First-principles data

Q: What does CCSD(T)//ωB97X-D3(BJ) give for the gas-phase dissociative electron attachment e⁻ + GaMe(OSiH3) → Ga(OSiH3)⁻ + CH3 (remark: not checked against measurements)?
A: The thermochemical threshold at 0 K is 0.78 eV.